compound; system; functional; remark; greatest depth of the F (below the host's highest atom, negative above it) [Å]; greatest recoil energy of any of the slab's atoms [eV]
bare Cu(111) slab; one impact of a neutral 25 eV F atom, incidence along the surface normal, lateral distance 0.71 Å to one Cu at the top and 1.90 Å to another Cu at the top, slab temperature 0 K; PBEsol molecular dynamics; "not checked against measurements; one trajectory, not a mean"; -0.48; 9.98